DFT results

Ni2InBi (P-6m2, no. 187), neutral antisite indium on the bismuth sublattice (site 1 of 2), 36-atom cell; DFT-PBEsol; D(E) averaged from about 0.4 eV below to about 0.4 eV above EF: 0.644 states/eV per atom
ZrRhCuIn, (110) film, about 9 Å thick, with Ag for the outermost Cu; HSE12+SOC; work function φ: 4.09 eV
PdAu2Sn6 (C2/m), (100) surface, 15.1 Å film; DFT-HSE06; work function φ: 4.37 eV
Sr2CoCuP2(11-20) (P-6m2, no. 187), 3.9 Å film; DFT-HSE06; IP: 3.78 eV
Ga4Al2AsSb5 (P1, no. 1), indium replacing gallium (next to 4 Sb), 1 in 12; DFT-HSE06 (remark: doubtful: it includes the strain energy of another functional's geometry); substitutional energy: 0.19 eV
Y2PtNi3Si4 (P-4m2, no. 115), bismuth replacing silicon (site 1 of 3), 1 in 16; optB88-vdW; D(E) averaged from about 0.4 eV below to about 0.4 eV above EF: 0.487 states/eV per atom
Zr2GaN (P63/mmc, no. 194), hafnium replacing zirconium, 1 in 16; DFT-PBEsol; substitutional energy: 0.10 eV
Ti2AlC(11-20) (R3m, no. 160), 9.1 Å film; HISS; theoretical band gap: 0.00 eV [lab value: bulk Ti2AlC (MAX phase): band gap 0 eV (metallic, no gap)]
Cs2PoAt6(111) (Fm-3m, no. 225), 20.7 Å film; optB88-vdW (remark: doubtful: it includes the strain energy of another functional's geometry); γ_surf: 0.15 J/m^2
U2Ni2Sn (P4/mbm, no. 127), cobalt replacing nickel, 12.5% Co; DFT (LDA); D(E) averaged from about 0.4 eV below to about 0.4 eV above EF: 2.048 states/eV per atom; spin polarization near EF: 18.32 %; cell spin magnetic moment: 4.682 Bohr magnetons; highest spin moment of any atom: 0.557 Bohr magnetons
RbZn4P3 (R-3m), neutral P vacancy (4-fold site), 32-atom cell; r2SCAN+D3(BJ) (remark: doubtful: the moment doesn't fit the electron count, so bands are partly filled on this k-mesh); cell spin magnetic moment: 0.557 Bohr magnetons; highest spin moment of any atom: 0.070 Bohr magnetons
ilmenite-type NiTiO3, gold replacing titanium, 1 in 8; LDA+U (remark: doubtful); theoretical largest gap near EF: 1.137 eV
SnSb3 (Pmm2, no. 25), bismuth replacing antimony (next to 2 Sb and 4 Sn), 1 in 24; PET-MAD-S 1.6 (machine-learned potential); substitutional energy: 0.13 eV
Ba2GaSn6(110) (Fm-3m, no. 225), 14.4 Å film; r2SCAN+SOC; work function φ: 3.40 eV
pilsenite (Bi4Te3) (R-3m, no. 166), (11-20) surface plane, 11.2 Å film; DFT-r2SCAN; work function φ: 4.32 eV
MgNiSn2(100) (Cmmm, no. 65), 4.6 Å film; DFT-PBEsol; γ_surf: 0.88 J/m^2